Calculated properties

Within LAK + Landauer transport, the Cu(111)/Al<sub>3</sub>Ir(11-20) heterointerface (fcc Cu, P63/mmc Al<sub>3</sub>Ir) (layers bottom-up, 21:2 surface cells, max. strain 2.6%, close-packed directions parallel) (remark: the same calculation in r2SCAN missed its lab check on sharp joins of pure metals; an idealized interface) is found to have a specific resistance of 4.82 fΩ m², a mean electron reflection probability (incident from the lower Cu) of 87.7 %, a mean electron reflection probability (incident from the upper Al3Ir) of 44.4 % and a Landauer conductance per area of 0.1370 ×10¹⁵ S/m².

the Σ65 (810)[001] symmetric tilt grain boundary in fcc Ir was studied in LAK + Landauer transport (remark: the same calculation in r2SCAN missed its lab check), where its specific resistance equals 0.433 fΩ m², its mean electron reflection probability equals 46.4 % and its Landauer conductance per area equals 1.071 ×10¹⁵ S/m².

Within LAK + Landauer transport, the Si-terminated fluorite CoSi2(111) / 8.2 S atoms per nm² / Si-terminated fluorite CoSi2(111) junction (listed from the bottom up, close-packed rows parallel, the two leads aligned) (remark: the same calculation in r2SCAN missed its lab check on sharp joins of pure metals; an idealized interface) is found to have a specific resistance of 6.20 fΩ m², a mean electron reflection probability of 83.6 % and a Landauer conductance per area of 0.1348 ×10¹⁵ S/m².

Within r2SCAN + Landauer transport, the asymmetric 44.4° grain boundary (1 -11 5)/(-1 -1 1) (Σ21) in CsCl-type RuAl (remark: this method missed its lab check on pure metals' clean boundaries; a form of nearly equal energy has another resistance; may not be converged) is found to have a specific resistance of 1.47 fΩ m², a mean electron reflection probability (incident from the (1 -11 5) grain) of 66.0 %, a mean electron reflection probability (incident from the (-1 -1 1) grain) of 67.2 % and a Landauer conductance per area of 0.4533 ×10¹⁵ S/m².

Within LAK + Landauer transport, the Σ27 (115)[1-10] symmetric tilt grain boundary in L12 Al3Sc (remark: the same calculation in r2SCAN missed its lab check on pure metals' clean boundaries) is found to have a specific resistance of 1.24 fΩ m², a mean electron reflection probability of 41.6 % and a Landauer conductance per area of 0.3366 ×10¹⁵ S/m².

Within LAK + Landauer transport, the fcc Cu(111) / one sheet of graphene / hcp Ru(0001) junction (ordered from the bottom up, 16:16:13 surface-cell coincidence, maximum strain 1.8%, close-packed rows of each crystal rotated from the preceding one's by 0° then 14°, zigzag rows for the 2D layer) (remark: the same calculation in r2SCAN missed its lab check on sharp joins of pure metals; an idealized interface) is found to have a specific resistance of 4.45 fΩ m², a mean electron reflection probability (incident from the lower Cu) of 82.9 %, a mean electron reflection probability (incident from the upper Ru) of 88.5 % and a Landauer conductance per area of 0.1925 ×10¹⁵ S/m².

the Ta-terminated rock-salt TaN(111) / fcc Rh(111) junction (listed from the bottom up, matched at 3:4 surface cells, strained by up to 0.1%, each crystal's close-packed rows turned from the last one's by 30°) was studied in PBEsol + Landauer transport (remark: the same calculation in r2SCAN missed its lab check on sharp joins of pure metals; an idealized interface), where its specific resistance equals 0.934 fΩ m², its mean electron reflection probability (incident from the lower TaN) equals 59.3 %, its mean electron reflection probability (incident from the upper Rh) equals 68.8 % and its Landauer conductance per area equals 0.6859 ×10¹⁵ S/m².

Within PBEsol + Landauer transport, the fcc Cu(111) / 7.5 S atoms per nm² / fcc Cu(111) junction (listed from the bottom up, close-packed rows parallel, the two leads twinned) (remark: the same calculation in r2SCAN missed its lab check on sharp joins of pure metals; an idealized interface; a lower structure may exist) is found to have a specific resistance of 0.839 fΩ m², a mean electron reflection probability of 48.3 % and a Landauer conductance per area of 0.5762 ×10¹⁵ S/m².

an asymmetric 88° GB with boundary planes (9 2 -1) and (-4 3 -19) in MoSi<sub>2</sub> with the C11b structure was studied in r2SCAN + Landauer transport (remark: this method missed its lab check on pure metals' clean boundaries; a form of nearly equal energy has another resistance; sensitive to the cell, as the crystal has few channels), where its specific resistance equals 22.6 fΩ m², its mean electron reflection probability (incident from the (9 2 -1) grain) equals 70.7 %, its mean electron reflection probability (incident from the (-4 3 -19) grain) equals 76.2 % and its Landauer conductance per area equals 0.03255 ×10¹⁵ S/m².

Within PBEsol + SOC + Landauer transport, the (20-23)[1-210] symmetric tilt GB in hcp Re (remark: the same calculation in r2SCAN missed its lab check) is found to have a specific resistance of 1.24 fΩ m², a mean electron reflection probability of 55.0 % and a Landauer conductance per area of 0.4425 ×10¹⁵ S/m².

Within r2SCAN + Landauer transport, the fcc Ir(111) / 4 atomic planes of fcc Rh(111) / fcc Ir(111) junction (bottom to top, strain up to 0.8%, close-packed rows parallel, leads aligned) (remark: this method missed its lab check on sharp joins of pure metals; an idealized interface) is found to have a specific resistance of 0.0557 fΩ m², a mean electron reflection probability of 9.59 % and a Landauer conductance per area of 1.721 ×10¹⁵ S/m².

the Σ7 (111) twist grain boundary in fcc Ag was studied in LAK + Landauer transport (remark: the same calculation in r2SCAN missed its lab check), where its specific resistance equals 0.0825 fΩ m², its mean electron reflection probability equals 6.69 % and its Landauer conductance per area equals 0.8100 ×10¹⁵ S/m².

Within PBEsol + Landauer transport, the Σ11 (332)[1-10] symmetric tilt grain boundary in bcc Nb (remark: the same calculation in r2SCAN missed its lab check) is found to have a specific resistance of 0.486 fΩ m², a mean electron reflection probability of 47.9 % and a Landauer conductance per area of 0.9847 ×10¹⁵ S/m².

the (023) twin in C54-type TiSi<sub>2</sub> (axes labelled so that a < b < c) was studied in PBEsol + Landauer transport (remark: the same calculation in r2SCAN missed its lab check on pure metals' clean boundaries), where its specific resistance equals 2.05 fΩ m², its mean electron reflection probability equals 55.1 % and its Landauer conductance per area equals 0.2684 ×10¹⁵ S/m².

Within r2SCAN + Landauer transport, the Σ59 (553)[1-10] symmetric tilt grain boundary in rock-salt TaC (remark: this method missed its lab check on pure metals' clean boundaries; may not be converged) is found to have a specific resistance of 1.25 fΩ m², a mean electron reflection probability of 58.6 % and a Landauer conductance per area of 0.4683 ×10¹⁵ S/m².

Within r2SCAN + Landauer transport, the 64° (8 -9 1 12)/(3 2 -5 -18) asymmetric GB in hcp Ru (remark: this method missed its lab check; a form of nearly equal energy has another resistance) is found to have a specific resistance of 0.692 fΩ m², a mean electron reflection probability (incident from the (8 -9 1 12) grain) of 53.5 %, a mean electron reflection probability (incident from the (3 2 -5 -18) grain) of 55.4 % and a Landauer conductance per area of 0.7867 ×10¹⁵ S/m².

Within PBEsol + Landauer transport, the Σ99 (7 7 10)[1-10] symmetric tilt grain boundary in bcc Ta (remark: the same calculation in r2SCAN missed its lab check; may depend on the cell's size) is found to have a specific resistance of 0.616 fΩ m², a mean electron reflection probability of 52.1 % and a Landauer conductance per area of 0.8461 ×10¹⁵ S/m².

Within PBEsol + Landauer transport, the (22-41)[1-100] symmetric tilt GB in hcp Hf (remark: the same calculation in r2SCAN missed its lab check; may depend on the cell's size) is found to have a specific resistance of 1.15 fΩ m², a mean electron reflection probability of 37.8 % and a Landauer conductance per area of 0.3288 ×10¹⁵ S/m².

the asymmetric 43.2° grain boundary (5 -8 4)/(-10 -2 1) (Σ35) in CsCl-type RhAl was studied in PBEsol + Landauer transport (remark: the same calculation in r2SCAN missed its lab check on pure metals' clean boundaries), where its specific resistance equals 3.19 fΩ m², its mean electron reflection probability (incident from the (5 -8 4) grain) equals 57.5 %, its mean electron reflection probability (incident from the (-10 -2 1) grain) equals 60.8 % and its Landauer conductance per area equals 0.1851 ×10¹⁵ S/m².

the fcc Rh(111) / Mo-terminated A15 Mo3Si(001) junction (stack given from the bottom upwards, 15:4 matched surface cells, coherency strain up to 1.4%, azimuthal misorientation 14° between successive crystals' close-packed rows) was studied in r2SCAN + Landauer transport (remark: this method missed its lab check on sharp joins of pure metals; an idealized interface; may not be converged; it has moments that may be an artifact), where its specific resistance equals 1.34 fΩ m², its mean electron reflection probability (incident from the lower Rh) equals 79.3 %, its mean electron reflection probability (incident from the upper Mo3Si) equals 43.1 % and its Landauer conductance per area equals 0.4577 ×10¹⁵ S/m².

the Σ97 (978)[11-2] symmetric tilt grain boundary in bcc W was studied in r2SCAN + Landauer transport (remark: this method missed its lab check; may not be converged), where its specific resistance equals 1.43 fΩ m², its mean electron reflection probability equals 54.7 % and its Landauer conductance per area equals 0.3823 ×10¹⁵ S/m².

Within PBEsol + SOC + Landauer transport, the C11b WSi<sub>2</sub>(110)/TaN(111)/C11b WSi<sub>2</sub>(110) junction with 7 atomic layers of Ta-terminated rock-salt TaN (layers named in order from the bottom, domain matching 3:7:3 in surface cells, strain within 3.4%, close-packed rows offset in azimuth by 19° then 19° relative to the preceding layer) (remark: the same calculation in r2SCAN missed its lab check on sharp joins of pure metals; an idealized interface; sensitive to the cell, as the crystal has few channels; a lower structure may exist) is found to have a specific resistance of 15.9 fΩ m², a mean electron reflection probability of 68.4 % and a Landauer conductance per area of 0.04296 ×10¹⁵ S/m².

the fcc Ir(111) / Mo-terminated A15 Mo3Si(001) junction (listed from the bottom up, matched at 15:4 surface cells, strained by up to 1.1%, each crystal's close-packed rows turned from the last one's by 14°) was studied in PBEsol + Landauer transport (remark: the same calculation in r2SCAN missed its lab check on sharp joins of pure metals; an idealized interface; may not be converged), where its specific resistance equals 1.42 fΩ m², its mean electron reflection probability (incident from the lower Ir) equals 77.5 %, its mean electron reflection probability (incident from the upper Mo3Si) equals 45.5 % and its Landauer conductance per area equals 0.4333 ×10¹⁵ S/m².

Within PBEsol + Landauer transport, the asymmetric 27.8° grain boundary (2 -8 7)/(-10 4 1) (Σ13) in CsCl-type IrAl (remark: the same calculation in r2SCAN missed its lab check on pure metals' clean boundaries; a form of nearly equal energy has another resistance; may not be converged) is found to have a specific resistance of 6.72 fΩ m², a mean electron reflection probability (incident from the (2 -8 7) grain) of 68.2 %, a mean electron reflection probability (incident from the (-10 4 1) grain) of 69.2 % and a Landauer conductance per area of 0.1023 ×10¹⁵ S/m².

the Σ11 (995)/(-3 -3 13)[1-10] asymmetric tilt grain boundary in fcc Al was studied in r2SCAN + Landauer transport (remark: this method missed its lab check; a lower structure may exist), where its specific resistance equals 0.404 fΩ m², its mean electron reflection probability (incident from the (995) grain) equals 34.8 %, its mean electron reflection probability (incident from the (-3 -3 13) grain) equals 38.0 % and its Landauer conductance per area equals 0.9013 ×10¹⁵ S/m².

Within r2SCAN + Landauer transport, the tungsten/molybdenum/tungsten junction (all body-centered cubic, (110) interfaces, 4 atomic layers of molybdenum) (from bottom to top, strain no more than 0.4%, close-packed rows aligned) (remark: this method missed its lab check on sharp joins of pure metals; an idealized interface) is found to have a specific resistance of 0.178 fΩ m², a mean electron reflection probability of 12.6 % and a Landauer conductance per area of 0.7057 ×10¹⁵ S/m².

the bcc Mo(110) / AlAu2-terminated P21/m AuAl(101) junction (listed from the bottom up, matched at 13:3 surface cells, strained by up to 1.7%, each crystal's close-packed rows turned from the last one's by 6°) was studied in PBEsol + SOC + Landauer transport (remark: the same calculation in r2SCAN missed its lab check on sharp joins of pure metals; an idealized interface; may not be converged; a lower structure may exist), where its specific resistance equals 2.28 fΩ m², its mean electron reflection probability (incident from the lower Mo) equals 75.6 %, its mean electron reflection probability (incident from the upper AuAl) equals 53.8 % and its Landauer conductance per area equals 0.2832 ×10¹⁵ S/m².

Within PBEsol + Landauer transport, the N-terminated rock-salt TiN(111) / CsCl-type RuAl(110) junction (stack given from the bottom upwards, 10:6 matched surface cells, coherency strain up to 1.2%, azimuthal misorientation 19° between successive crystals' close-packed rows) (remark: the same calculation in r2SCAN missed its lab check on sharp joins of pure metals; an idealized interface) is found to have a specific resistance of 1.37 fΩ m², a mean electron reflection probability (incident from the lower TiN) of 64.1 %, a mean electron reflection probability (incident from the upper RuAl) of 65.4 % and a Landauer conductance per area of 0.4721 ×10¹⁵ S/m².

the bcc W(110) / 7 atomic planes of N-terminated rock-salt TiN(111) / fcc Cu(111) junction (layers named in order from the bottom, domain matching 10:9:12 in surface cells, strain within 2.2%, close-packed rows offset in azimuth by 0° then 29° relative to the preceding layer) was studied in LAK + Landauer transport (remark: the same calculation in r2SCAN missed its lab check on sharp joins of pure metals; an idealized interface), where its specific resistance equals 12.4 fΩ m², its mean electron reflection probability (incident from the lower W) equals 90.1 %, its mean electron reflection probability (incident from the upper Cu) equals 93.4 % and its Landauer conductance per area equals 0.07368 ×10¹⁵ S/m².

Within LAK + Landauer transport, the asymmetric 45.0° grain boundary (4 -4 1)/(-1 -14 10) (Σ99) in CsCl-type NiAl (remark: the same calculation in r2SCAN missed its lab check on pure metals' clean boundaries; a form of nearly equal energy has another resistance) is found to have a specific resistance of 0.815 fΩ m², a mean electron reflection probability (incident from the (4 -4 1) grain) of 46.1 %, a mean electron reflection probability (incident from the (-1 -14 10) grain) of 45.4 % and a Landauer conductance per area of 0.5612 ×10¹⁵ S/m².

Within LAK + Landauer transport, the bcc Mo(001) / fcc Rh(001) junction (stack given from the bottom upwards, 10:13 matched surface cells, coherency strain up to 1.4%, azimuthal misorientation 15° between successive crystals' close-packed rows) (remark: the same calculation in r2SCAN missed its lab check; an idealized interface) is found to have a specific resistance of 1.42 fΩ m², a mean electron reflection probability (incident from the lower Mo) of 60.0 %, a mean electron reflection probability (incident from the upper Rh) of 79.1 % and a Landauer conductance per area of 0.4903 ×10¹⁵ S/m².

Within r2SCAN + Landauer transport, the bcc Mo(110) / 1 atomic plane of hcp Ru(0001) / bcc Mo(110) junction (listed from the bottom up, matched at 14:15:14 surface cells, strained by up to 1.8%, each crystal's close-packed rows turned from the last one's by 11° then 11°) (remark: this method missed its lab check on sharp joins of pure metals; an idealized interface; a layer is distorted or partly rebuilt) is found to have a specific resistance of 0.765 fΩ m², a mean electron reflection probability of 47.2 % and a Landauer conductance per area of 0.6179 ×10¹⁵ S/m².